Calculated properties

Task: estimate the DFT (r2SCAN) result for delta3-molybdenum mononitride.
Answer: net magnetization 0.0 μ_B/atom

Q: What does DFT (r2SCAN) give for TiFe6Ge6 (P6/mmm)?
A: The net magnetization is 0.0 μ_B/atom.

Task: estimate the DFT (r2SCAN) result for Ca2Ni6P5 (calcium nickel phosphide) (I4/mmm).
Answer: net magnetization 0.0 μ_B/atom

Q: What does DFT (r2SCAN) give for Ti6N (titanium nitride) (P-31m)?
A: The net magnetization is 0.0 μ_B/atom.

Task: estimate the r2SCAN+rVV10 result for AlGeTe3 (P-31m).
Answer: net magnetization 0.0 μ_B/atom

Q: What does DFT (r2SCAN) give for Ti3VC4 (titanium vanadium carbide) (Cmmm)?
A: The net magnetization is 0.0 μ_B/atom.

Q: What does r2SCAN+rVV10 give for La3InTe2 (lanthanum indium telluride) (Immm)?
A: The net magnetization is 0.0 μ_B/atom.

Q: What does DFT (r2SCAN) give for Zr3IrN (zirconium iridium nitride) (Cmcm)?
A: The net magnetization is 0.0 μ_B/atom.

Task: estimate the DFT (r2SCAN) result for CrIrO4 (chromium iridium oxide) (I41md) (remark: the magnetic order is undecided).
Answer: net magnetization 0.2 μ_B/atom

Q: What does DFT (r2SCAN) give for Zr3NbC4 (Pm-3m)?
A: The net magnetization is 0.0 μ_B/atom.

Q: What does r2SCAN+rVV10 give for BaSiS3 (P21/c)?
A: The net magnetization is 0.0 μ_B/atom.

Q: What does r2SCAN+rVV10 give for K2Ca(SeO3)2 (R-3m)?
A: The net magnetization is 0.0 μ_B/atom.

Q: What does DFT (r2SCAN) give for the Hf-Sn compound Hf2Sn (Pnma)?
A: The net magnetization is 0.0 μ_B/atom.

Q: What does DFT (r2SCAN) give for the Zr-Zn-Sn compound ZrZn2Sn (P4/mmm)?
A: The net magnetization is 0.0 μ_B/atom.

Task: estimate the DFT (r2SCAN) result for ThNiAs2 (thorium nickel arsenide) (P4/nmm) (remark: the magnetic order is undecided).
Answer: net magnetization 0.1 μ_B/atom

Task: estimate the DFT (r2SCAN) result for SnGe (F-43m).
Answer: net magnetization 0.0 μ_B/atom